Relaxed structures from a DFT study of a free-standing (001) film of 6 cation layers cut from α-PbO2-type (Pbcn) TiO2; indexed on a 4.5 × 5.5 × 4.9 Å cell, 2×1 cell, with 3 H2O taken up on each face per 50 Å² cell

They can include metastable forms, forms that only their symmetry keeps from distorting, and reference structures, such as a clean host or a free molecule. Many lattices were held, and may come from another functional. Learned potentials proposed many of the starting structures, and made any amorphous part.

A film (12 H, 54 O and 24 Ti atoms), relaxed in r2SCAN+rVV10:
90
Lattice="9.0692 0 0 0 5.4975 0 0 0 30.8" pbc="T T F"
H 6.194 2.806 6.997
H 1.093 4.189 7.038
H 1.288 1.72 7.275
O 5.713 3.436 7.547
O 1.175 0.777 7.551
O 1.237 3.409 7.586
H 2.078 0.462 7.83
H 4.822 3.025 7.774
H 8.846 2.881 8.071
O 8.098 2.321 8.432
O 3.62 2.267 8.487
O 7.798 5.013 8.513
O 3.321 5.054 8.518
Ti 2.421 3.583 9.118
Ti 8.924 0.733 9.254
Ti 6.839 3.693 9.347
Ti 4.351 0.859 9.46
O 5.859 2.034 10.03
O 0.985 4.852 10.048
O 1.291 2.091 10.054
O 5.494 4.828 10.063
O 8.061 0.702 10.918
O 3.289 3.448 10.921
O 7.813 3.461 10.927
O 3.477 0.695 10.995
Ti 6.751 1.805 11.722
Ti 2.116 1.918 11.676
Ti 0.066 4.597 11.696
Ti 4.515 4.509 11.781
O 5.573 0.642 12.549
O 1.03 0.666 12.555
O 1.215 3.419 12.568
O 5.757 3.377 12.551
O 7.841 2.112 13.347
O 8.031 4.871 13.342
O 3.297 2.125 13.366
O 3.49 4.857 13.368
Ti 4.476 0.983 14.168
Ti 9.039 0.965 14.177
Ti 2.295 3.693 14.238
Ti 6.835 3.735 14.174
O 1.223 2.104 15.016
O 5.76 2.1 14.991
O 5.579 4.839 15.006
O 1.04 4.85 15.008
O 8.029 0.648 15.794
O 3.49 0.659 15.796
O 3.309 3.399 15.811
O 7.846 3.395 15.786
Ti 2.234 1.763 16.628
Ti 6.774 1.805 16.565
Ti 0.03 4.533 16.626
Ti 4.593 4.515 16.634
O 5.579 0.641 17.434
O 5.772 3.373 17.436
O 1.038 0.628 17.46
O 1.228 3.386 17.455
O 7.854 2.08 18.234
O 8.039 4.833 18.247
O 3.312 2.122 18.251
O 3.495 4.856 18.253
Ti 4.554 0.989 19.021
Ti 9.004 0.901 19.106
Ti 6.953 3.58 19.126
Ti 2.318 3.693 19.08
O 5.592 4.803 19.806
O 1.256 2.038 19.875
O 5.78 2.051 19.881
O 1.008 4.796 19.884
O 3.576 0.67 20.739
O 7.778 3.407 20.748
O 8.084 0.646 20.755
O 3.21 3.464 20.772
Ti 4.718 4.639 21.342
Ti 2.23 1.805 21.455
Ti 0.145 4.766 21.548
Ti 6.648 1.915 21.684
O 5.748 0.444 22.284
O 1.272 0.485 22.289
O 5.449 3.231 22.315
O 0.971 3.177 22.37
H 0.223 2.617 22.731
H 4.247 2.474 23.028
H 6.991 5.036 22.973
O 7.832 2.09 23.217
O 3.355 2.064 23.255
O 7.894 4.721 23.251
H 7.781 3.778 23.527
H 7.976 1.309 23.765
H 2.874 2.695 23.803

A film (12 H, 54 O and 24 Ti atoms), relaxed in r2SCAN+rVV10:
90
Lattice="9.0692 0 0 0 5.4975 0 0 0 30.9" pbc="T T F"
H 1.24 1.536 7.044
H 5.497 4.224 6.981
H 1.076 4.32 7.075
O 1.081 0.682 7.478
O 5.673 3.405 7.455
O 1.255 3.454 7.481
H 4.778 3.015 7.697
H 2.65 0.069 7.896
H 8.833 2.846 7.94
O 3.359 5.038 8.346
O 3.609 2.2 8.384
O 8.118 2.312 8.386
O 7.74 4.99 8.392
Ti 9.016 0.658 8.995
Ti 2.343 3.383 9.032
Ti 6.863 3.634 9.215
Ti 4.421 0.856 9.428
O 5.857 2.03 9.918
O 1.311 2.064 9.945
O 0.981 4.811 9.94
O 5.47 4.811 9.962
O 8.076 0.692 10.801
O 3.286 3.426 10.804
O 7.799 3.45 10.834
O 3.473 0.675 10.908
Ti 6.834 1.77 11.619
Ti 2.136 1.909 11.643
Ti 0.043 4.625 11.561
Ti 4.52 4.471 11.674
O 5.586 0.631 12.441
O 1.033 0.659 12.46
O 1.211 3.421 12.457
O 5.756 3.36 12.456
O 3.296 2.124 13.248
O 7.847 2.1 13.249
O 8.028 4.864 13.246
O 3.489 4.852 13.264
Ti 4.522 0.982 14.029
Ti 9.037 0.94 14.105
Ti 2.267 3.719 14.119
Ti 6.837 3.723 14.064
O 1.225 2.098 14.9
O 5.753 2.099 14.895
O 1.029 4.851 14.917
O 5.582 4.85 14.892
O 3.5 0.648 15.678
O 8.015 0.649 15.699
O 3.305 3.394 15.697
O 7.839 3.398 15.685
Ti 2.255 1.762 16.497
Ti 6.764 1.793 16.493
Ti 4.561 4.551 16.489
Ti 9.068 4.515 16.568
O 1.025 0.646 17.339
O 1.235 3.377 17.341
O 5.751 3.395 17.335
O 5.57 0.643 17.354
O 3.321 2.075 18.142
O 7.827 2.13 18.12
O 3.505 4.834 18.131
O 8.008 4.85 18.145
Ti 2.403 3.604 18.934
Ti 4.568 0.911 19.011
Ti 9.055 1.039 18.951
Ti 6.797 3.679 18.971
O 1.079 4.854 19.69
O 5.784 2.039 19.776
O 1.224 2.101 19.775
O 5.532 4.798 19.797
O 8.09 0.635 20.612
O 3.231 3.433 20.642
O 7.813 3.417 20.595
O 3.492 0.68 20.658
Ti 0.092 4.609 21.12
Ti 2.365 1.896 21.44
Ti 4.713 4.614 21.547
Ti 6.738 1.845 21.551
O 5.688 0.551 22.217
O 5.667 3.273 22.187
O 1.11 0.48 22.252
O 0.936 3.284 22.254
H 0.202 2.788 22.718
H 0.431 0.916 22.814
H 2.538 5.042 23.047
H 4.129 1.697 23.125
O 7.999 1.883 23.056
O 3.229 2.06 23.098
O 3.417 4.625 23.174
H 3.26 3.642 23.337
H 7.589 1.993 23.919

A film (12 H, 54 O and 24 Ti atoms), relaxed in r2SCAN+rVV10:
90
Lattice="9.0692 0 0 0 5.4975 0 0 0 30.7" pbc="T T F"
H 1.075 4.192 6.99
H 5.521 4.237 7.013
H 1.28 1.719 7.222
O 1.174 0.776 7.502
O 1.24 3.412 7.533
O 5.681 3.43 7.512
H 2.079 0.468 7.779
H 4.779 3.05 7.765
H 8.867 2.885 8.032
O 3.609 2.269 8.444
O 8.129 2.332 8.426
O 7.765 5.022 8.448
O 3.343 5.052 8.452
Ti 2.418 3.588 9.072
Ti 8.918 0.726 9.2
Ti 6.848 3.673 9.281
Ti 4.354 0.862 9.418
O 5.858 2.047 9.963
O 1.296 2.092 10.004
O 5.5 4.843 10.031
O 0.981 4.852 9.99
O 3.474 0.697 10.946
O 8.059 0.708 10.864
O 3.287 3.453 10.871
O 7.804 3.472 10.882
Ti 2.112 1.925 11.626
Ti 0.059 4.6 11.649
Ti 6.754 1.812 11.675
Ti 4.527 4.514 11.719
O 1.026 0.669 12.504
O 5.574 0.651 12.499
O 1.212 3.424 12.517
O 5.755 3.378 12.503
O 3.296 2.131 13.316
O 7.839 2.113 13.291
O 3.492 4.863 13.317
O 8.029 4.872 13.291
Ti 4.474 0.986 14.114
Ti 9.041 0.968 14.128
Ti 6.833 3.736 14.127
Ti 2.302 3.702 14.183
O 5.76 2.1 14.94
O 1.221 2.108 14.965
O 5.579 4.841 14.954
O 1.04 4.855 14.956
O 8.029 0.648 15.743
O 3.489 0.661 15.744
O 7.847 3.395 15.734
O 3.308 3.402 15.759
Ti 6.767 1.801 16.516
Ti 2.236 1.766 16.572
Ti 0.027 4.535 16.571
Ti 4.595 4.517 16.585
O 1.039 0.631 17.408
O 5.577 0.639 17.382
O 1.229 3.39 17.408
O 5.772 3.371 17.383
O 3.313 2.125 18.196
O 7.856 2.079 18.182
O 8.042 4.833 18.196
O 3.494 4.851 18.2
Ti 4.542 0.989 18.98
Ti 2.314 3.691 19.024
Ti 9.01 0.902 19.05
Ti 6.956 3.577 19.073
O 1.264 2.031 19.817
O 5.781 2.05 19.828
O 1.01 4.795 19.836
O 5.594 4.805 19.752
O 3.568 0.66 20.668
O 8.088 0.651 20.709
O 7.772 3.411 20.695
O 3.21 3.456 20.737
Ti 4.715 4.641 21.281
Ti 2.22 1.831 21.418
Ti 0.151 4.778 21.499
Ti 6.65 1.915 21.627
O 5.726 0.451 22.247
O 1.303 0.481 22.252
O 0.939 3.171 22.274
O 5.46 3.234 22.255
H 0.202 2.618 22.668
H 4.289 2.453 22.935
H 6.989 5.035 22.92
O 3.388 2.073 23.187
O 7.829 2.09 23.167
O 7.894 4.727 23.197
H 7.788 3.784 23.477
H 3.547 1.266 23.686
H 7.992 1.311 23.71

A film (12 H, 54 O and 24 Ti atoms), relaxed in r2SCAN+rVV10:
90
Lattice="9.0692 0 0 0 5.4975 0 0 0 31.2" pbc="T T F"
H 5.328 0.75 6.975
H 1.001 4.605 7.558
O 1.154 3.622 7.72
O 0.969 0.692 7.797
O 5.736 0.865 7.839
H 1.868 1.058 7.771
H 0.274 3.208 7.845
H 7.235 1.833 8.079
H 7.008 5.461 8.177
O 7.913 2.27 8.64
O 7.742 4.965 8.642
O 3.421 2.192 8.675
O 3.405 4.968 8.709
Ti 4.472 0.899 9.343
Ti 2.451 3.626 9.352
Ti 0.102 0.856 9.451
Ti 6.896 3.639 9.771
O 1.229 2.068 10.237
O 5.825 2.114 10.281
O 0.965 4.812 10.25
O 5.55 4.829 10.3
O 8.032 0.649 11.123
O 3.523 0.709 11.118
O 3.272 3.446 11.098
O 7.883 3.393 11.202
Ti 6.788 1.714 11.938
Ti 2.308 1.829 11.89
Ti 4.538 4.558 11.93
Ti 0.135 4.648 11.954
O 5.566 0.621 12.776
O 1.056 0.671 12.754
O 1.242 3.414 12.758
O 5.748 3.394 12.754
O 3.307 2.108 13.542
O 7.828 2.097 13.557
O 3.486 4.856 13.553
O 8.04 4.862 13.558
Ti 6.819 3.711 14.345
Ti 4.524 0.976 14.403
Ti 9.045 0.972 14.403
Ti 2.287 3.712 14.383
O 1.224 2.109 15.206
O 5.758 2.097 15.215
O 5.572 4.844 15.199
O 1.045 4.858 15.203
O 3.491 0.639 15.996
O 8.033 0.653 16.001
O 3.311 3.388 15.995
O 7.847 3.4 15.985
Ti 2.249 1.785 16.817
Ti 0.013 4.521 16.797
Ti 4.561 4.525 16.798
Ti 6.787 1.786 16.855
O 1.05 0.641 17.647
O 5.565 0.635 17.642
O 5.778 3.4 17.643
O 1.229 3.389 17.658
O 3.294 2.083 18.443
O 7.857 2.103 18.446
O 3.48 4.826 18.446
O 8.04 4.876 18.424
Ti 4.401 0.849 19.246
Ti -0.001 0.939 19.27
Ti 2.228 3.668 19.311
Ti 6.817 3.784 19.262
O 5.722 2.105 19.998
O 1.263 2.051 20.103
O 1.014 4.788 20.082
O 5.573 4.849 20.077
O 3.571 0.685 20.95
O 8.055 0.668 20.9
O 7.781 3.383 20.919
O 3.307 3.43 20.963
Ti 6.709 1.858 21.429
Ti 4.434 4.641 21.75
Ti 2.085 1.872 21.849
Ti 0.064 4.599 21.857
O 1.131 0.53 22.492
O 1.115 3.306 22.526
O 5.862 0.533 22.558
O 5.692 3.228 22.56
H 6.597 0.037 23.024
H 6.372 3.665 23.12
H 4.262 2.29 23.356
H 2.667 4.439 23.429
O 7.868 4.633 23.361
O 3.567 4.805 23.403
O 3.382 1.876 23.481
H 3.536 0.893 23.643
H 8.277 4.743 24.225

A film (12 H, 54 O and 24 Ti atoms), relaxed in r2SCAN+rVV10:
90
Lattice="9.0692 0 0 0 5.4975 0 0 0 31.2" pbc="T T F"
H 5.326 0.895 6.978
H 1.038 2.467 7.564
O 1.168 3.45 7.728
H 1.884 0.502 7.809
O 5.728 0.792 7.846
O 0.976 0.858 7.791
H 0.286 3.863 7.81
H 7.107 5.312 8.059
H 7.083 1.676 8.202
O 7.801 4.847 8.589
O 7.826 2.146 8.668
O 3.495 2.275 8.693
O 3.307 5.053 8.688
Ti 4.456 0.905 9.342
Ti 0.088 0.878 9.436
Ti 2.446 3.646 9.362
Ti 6.88 3.599 9.765
O 0.948 4.814 10.208
O 1.231 2.073 10.269
O 5.808 2.098 10.31
O 5.54 4.807 10.268
O 8.023 0.63 11.112
O 3.527 0.708 11.118
O 3.263 3.46 11.101
O 7.882 3.38 11.189
Ti 6.791 1.703 11.947
Ti 2.297 1.827 11.881
Ti 0.127 4.644 11.937
Ti 4.541 4.558 11.924
O 1.055 0.661 12.744
O 5.567 0.61 12.774
O 1.239 3.415 12.752
O 5.751 3.39 12.751
O 3.307 2.108 13.544
O 3.488 4.852 13.548
O 8.043 4.852 13.544
O 7.832 2.09 13.556
Ti 6.817 3.707 14.343
Ti 4.517 0.974 14.4
Ti 9.049 0.96 14.399
Ti 2.288 3.706 14.374
O 1.224 2.102 15.201
O 5.76 2.092 15.21
O 5.573 4.838 15.197
O 1.044 4.851 15.199
O 3.491 0.635 15.993
O 8.033 0.646 15.994
O 3.31 3.385 15.992
O 7.847 3.394 15.982
Ti 2.248 1.782 16.815
Ti 6.787 1.78 16.849
Ti 0.012 4.515 16.793
Ti 4.56 4.519 16.793
O 1.05 0.636 17.643
O 5.565 0.631 17.638
O 5.778 3.394 17.639
O 1.229 3.382 17.655
O 3.294 2.077 18.439
O 7.858 2.097 18.441
O 3.48 4.82 18.443
O 8.04 4.87 18.42
Ti 4.402 0.843 19.242
Ti -0.001 0.933 19.267
Ti 2.229 3.662 19.308
Ti 6.817 3.777 19.258
O 5.722 2.098 19.995
O 1.264 2.045 20.1
O 1.014 4.782 20.078
O 5.574 4.842 20.073
O 3.572 0.679 20.947
O 8.055 0.661 20.896
O 7.781 3.376 20.915
O 3.307 3.424 20.96
Ti 6.709 1.852 21.426
Ti 4.434 4.636 21.747
Ti 2.085 1.864 21.846
Ti 0.064 4.592 21.854
O 1.131 0.523 22.489
O 1.115 3.299 22.523
O 5.862 0.527 22.555
O 5.693 3.222 22.556
H 6.596 0.031 23.021
H 6.374 3.66 23.115
H 4.26 2.284 23.355
H 2.667 4.432 23.425
O 7.868 4.626 23.357
O 3.566 4.799 23.4
O 3.38 1.869 23.48
H 3.535 0.887 23.641
H 8.277 4.733 24.222

A film (12 H, 54 O and 24 Ti atoms), relaxed in r2SCAN+rVV10:
90
Lattice="9.0692 0 0 0 5.4975 0 0 0 31.1" pbc="T T F"
H 1.05 1.281 7.011
H 5.7 1.801 7.381
O 5.552 0.836 7.597
O 5.767 3.418 7.639
H 4.882 3.812 7.59
O 1.035 0.613 7.703
H 8.265 4.762 7.723
H 6.435 0.434 7.792
H 2.441 0.003 8.037
O 3.206 4.995 8.474
O 7.771 5.091 8.485
O 3.368 2.245 8.613
O 8.087 2.357 8.585
Ti 6.731 3.522 9.233
Ti 4.374 0.964 9.318
Ti 9.059 1.029 9.271
Ti 2.415 3.592 9.585
O 5.786 2.061 10.124
O 0.983 4.791 10.094
O 5.488 4.808 10.083
O 1.28 2.121 10.191
O 3.492 0.69 10.979
O 8.051 0.679 10.951
O 7.785 3.431 10.997
O 3.342 3.436 11.071
Ti 9.058 4.547 11.705
Ti 6.847 1.836 11.761
Ti 4.693 4.65 11.791
Ti 2.23 1.761 11.889
O 1.033 0.619 12.629
O 5.593 0.676 12.612
O 1.223 3.395 12.612
O 5.769 3.413 12.627
O 3.303 2.114 13.439
O 7.84 2.102 13.413
O 3.508 4.879 13.408
O 8.024 4.851 13.409
Ti 2.287 3.751 14.196
Ti 9.034 0.95 14.265
Ti 4.543 0.972 14.275
Ti 6.839 3.715 14.25
O 1.212 2.102 15.064
O 5.768 2.103 15.082
O 1.041 4.857 15.066
O 5.575 4.856 15.064
O 3.3 3.403 15.847
O 3.497 0.65 15.859
O 8.025 0.648 15.862
O 7.855 3.399 15.86
Ti 2.239 1.803 16.654
Ti 6.788 1.783 16.731
Ti 0.026 4.531 16.671
Ti 4.542 4.522 16.661
O 1.049 0.649 17.506
O 5.563 0.638 17.509
O 1.23 3.393 17.522
O 5.775 3.403 17.504
O 3.292 2.09 18.3
O 7.858 2.107 18.312
O 3.477 4.83 18.307
O 8.04 4.882 18.288
Ti 0.004 0.941 19.134
Ti 4.395 0.863 19.103
Ti 6.811 3.792 19.122
Ti 2.233 3.669 19.18
O 5.719 2.111 19.86
O 1.014 4.793 19.943
O 5.571 4.854 19.94
O 1.265 2.056 19.965
O 3.569 0.691 20.812
O 8.055 0.675 20.762
O 3.307 3.436 20.826
O 7.778 3.39 20.782
Ti 6.709 1.865 21.29
Ti 4.434 4.653 21.611
Ti 2.084 1.875 21.714
Ti 0.059 4.603 21.719
O 1.13 0.533 22.354
O 5.862 0.539 22.42
O 5.689 3.233 22.422
O 1.111 3.31 22.385
H 6.596 0.043 22.886
H 6.366 3.669 22.987
H 4.262 2.3 23.212
O 7.868 4.64 23.226
O 3.383 1.884 23.34
H 2.668 4.451 23.292
O 3.569 4.815 23.266
H 3.538 0.901 23.504
H 8.279 4.754 24.089
